Simulation summary

| crystal | space group | system | functional | remark | result |
|---|---|---|---|---|---|
| AlH2(iPr-amd) adsorbed on Al/Cu-terminated θ-CuAl2(101) | - | iPr-amd: N,N'-diisopropylacetamidinate | optB88-vdW//rev-vdW-DF2 | the same calculation in rev-vdW-DF2 missed its lab check | E_ads (negative if bound) -1.39 eV; formation energy ΔEf with respect to solid aluminum and gaseous CH4, NH3 and H2 4.55 eV |
| NH3(ads) → NH2(ads) + H(ads) on Ir(211) with 1.6 nm⁻² of preadsorbed hexafluoroacetylacetonate | - | 1.82 nm² cell, hfac: hexafluoroacetylacetonate | RPBE//rev-vdW-DF2 | the clean surface's cell may differ in width | transition-state energy relative to that on the clean surface, both referenced to the gas phase -0.09 eV |
| loss of one H atom from adsorbed HCOOH to the Mo(321) surface, leaving HCOO* and H*, at a chlorine precoverage of 7.2 atoms per nm² | - | 1.11 nm² cell | RPBE//rev-vdW-DF2 | any barrier to entering the layer is left out; the top lies below the separated reactants or products | transition-state energy referenced to the vapor-phase reactant 0.33 eV |
| amorphous InGaZnO_x (In/Ga/Zn molar ratio 5/1/3) | - | O atom (bonded to 2 In and 2 Zn; 3.58 Å from the defect) at interstitial H (charge -1; as a hydroxyl; nearest metals In at 2.5 Å, In at 2.5 Å, Zn at 2.5 Å, In at 2.6 Å and In at 2.7 Å) | HSE06 on r2SCAN geometries | such values missed their lab check; a learned potential made the glass; it may ionize in a larger cell; metals trap two of the electrons, and in HSE06 such forms are almost never as stable as charge +1; includes a lasting rearrangement of the glass | NQCC C_Q for ¹⁷O 3.10 MHz |
| F/Si(100)-(2×1) (two F per dimer, one on each atom) | - | one impact of a neutral 75 eV Ar atom, incident along the normal, aimed at a point 0.1 Å from the highest atom, which is F, on a line that passes 0.11 Å from F 1.5 Å above the top and 0.60 Å from Si at the top, slab at 0 K, depths below the host's highest atom, negative above it | r2SCAN molecular dynamics | one trajectory, not a mean | potential energy change at 0.7 fs -0.01 eV; potential energy change at 4.1 fs 0.14 eV; potential energy change at 7.5 fs 2.16 eV; potential energy change at 11.1 fs 15.23 eV; potential energy change at 14.5 fs 31.29 eV; potential energy change at 16.4 fs 31.52 eV |
| Ag segregated to the Σ3 (111)[1-10] symmetric tilt GB in body-centred cubic W | - | substituting for W, 5.75 solute atoms per nm² | LAK + Landauer transport | the same calculation in r2SCAN missed its lab check on pure metals' clean boundaries; may not be converged | solute-induced increase in specific grain boundary resistance 0.6 fΩ m²; areal resistance 2.28 fΩ m²; mean electron reflectivity 62.7 %; Landauer conductance divided by cross-sectional area 0.2750 ×10¹⁵ S/m² |
| H interstitial in amorphous In-Ge-O (In:Ge = 5:1) | - | 155-atom sample no. 3 | r2SCAN + transition-state theory | a learned potential made the glass; the activation energy is too high, to judge by measurements on In-Ga-Zn oxides | Arrhenius activation energy of the defect diffusivity (q = +1, 100–400 °C) 1.13 eV; log₁₀(D₀ / cm² s⁻¹) for charge state +1, 100–400 °C -1.3 |
| NO on GaN(0001) terminated by a 3:1 mix of NH2 and NH3 on the top Ga atoms | - | coverage 0.95 per nm², intact | ωB97M-V//r2SCAN+rVV10 | not checked against measurements; the slab has an unscreened polarization field | adsorption energy E_ads (negative = exothermic) -0.10 eV |
| HF-mediated Si–N bond breaking with H3O⁺ participation in the SiF3-NHSi(NH2)3 cluster model of SiN_x in aqueous media | - | 3 further explicit waters, etchant at 1 mol/L, its parts already together, associative path | ωB97M-V/C-PCM//B3LYP-D4 | this method missed its lab check | G_rel of the reactant complex (RC) at 25 °C, with the infinitely separated reactants set to zero -37.9 kJ mol⁻¹; relative Gibbs free energy of TS1 (Si-F bond forming and 2 H transfers, 25 °C, separated reactants set to zero) -12.9 kJ mol⁻¹; Gibbs free energy of the first intermediate (adduct) relative to the separated reactants at 25 °C -85.4 kJ mol⁻¹; ΔG of TS2 vs. separated reactants (H transfer, 25 °C) -40.2 kJ mol⁻¹; ΔG of the second intermediate vs. separated reactants (adduct, 25 °C) -65.5 kJ mol⁻¹; free energy of the Si–O bond-forming transition state TS3 relative to the isolated reactants at 25 °C -56.8 kJ mol⁻¹ |
| titanium monosilicide | Pnma | silver-for-silicon substitution, rich limits set by the pure elements or spontaneous vacancies, ignoring other compounds | PBEsol on r2SCAN geometries | not checked against measurements | Ag impurity formation energy in the Ti-rich limit, referenced to bulk Ag 0.83 eV; Ag impurity formation energy in the Si-rich limit, referenced to bulk Ag 2.54 eV |
| amorphous InGaZnO_x (In/Ga/Zn molar ratio 2/1/2) | - | O atom (bonded to 1 In and 3 Zn; 3.85 Å from the defect) at two interstitial H from a split H2 (charge 0; as one H on metal and a hydroxyl; the metals nearest to either H are In at 1.9 Å, Zn at 2.4 Å, Zn at 2.4 Å, Zn at 2.5 Å and Zn at 2.5 Å) | r2SCAN meta-GGA | such values missed their lab check; a learned potential made the glass | NQCC C_Q for ¹⁷O -3.58 MHz; quadrupole asymmetry parameter η 0.42 |
| B1 magnesium oxide | - | osmium-for-magnesium substitution, charge +2, spin 1, about D4h symmetry, nucleus: Os with 6 O at 1.98 to 2.05 Å, part of the defect and with the most spin | HSE06 hybrid DFT | transition-metal guests' couplings missed their lab check; the orbital term is left out, and may be large; the isotropic part lacks core polarization; in a test radical the isotropic part was over 25% off the all-electron value | b(¹⁸⁹Os) (with A∥ = a + 2b) 44.0 MHz |